Compound	Case	Method	Remark	Result
(10-10) surface of GaN with one NH2 group on each outermost gallium atom and one hydrogen atom on each outermost nitrogen atom	reaction N-H* + WF6 → N-WF5* + HF (first ligand exchange), 0.99 nm² cell	r2SCAN+rVV10	other bonds change too; charges from the smooth valence density	AIM charge of the reacting N atom in the transition structure -1.36 e; AIM charge of the reacting H atom in the transition structure 0.60 e; AIM charge of the reacting W atom in the transition structure 3.18 e; AIM charge of the reacting F atom in the transition structure -0.73 e
H-covered InN(000-1) surface	reaction SiH2(g) + H* → SiH3* (insertion in a surface bond) at a surface N atom, H on three top atoms in four, 1.30 nm² cell	r2SCAN+rVV10	-	Bader partial charge of the reacting nitrogen atom at the transition state -1.60 e; Bader partial charge of the reacting hydrogen atom at the transition state -0.04 e; Bader partial charge of the reacting silicon atom at the transition state 1.88 e